Calculated properties

Calculations on amorphous In-Ga oxide (In:Ga = 2:1) (defect-free, quenched sample 3) with LAK ΔSCF on r2SCAN geometries (remark: such values missed their lab check; a learned potential made the glass) yield a change in mean BE(O 1s) − mean BE(In 3d) vs. crystalline In₂O₃ of -0.12 eV and an offset of the mean oxygen 1s minus gallium 2p binding-energy difference from the crystalline beta-Ga₂O₃ value of -0.52 eV.
Calculations on amorphous indium gallium zinc oxide with an atomic ratio of In:Ga:Zn = 10:1:1 (sample 7, generated by quenching, no defect introduced) with LAK ΔSCF on r2SCAN geometries (remark: such values missed their lab check; a learned potential made the glass) yield a change in mean BE(O 1s) − mean BE(In 3d) vs. crystalline In₂O₃ of -0.02 eV, an offset of the mean oxygen 1s minus gallium 2p binding-energy difference from the crystalline beta-Ga₂O₃ value of -0.36 eV and a change in mean BE(O 1s) − mean BE(Zn 2p) vs. crystalline ZnO of -0.63 eV.